DFT results

| compound | case | method | remark | frozen-atom removal energy (to take neutral Si far away with every atom frozen) [eV] |
|---|---|---|---|---|
| bare Si(100), with buckled dimers (p(2×2)) | recoil ejection of Si from the surface, kick along the outward normal to the Si atom, which has 3 Si-Si bonds to the surface and is outermost, 1.18 nm² cell at 0 K | r2SCAN+rVV10 on r2SCAN geometries | the same calculation in r2SCAN missed its lab check on differences between elements' cohesive energies | 6.47 |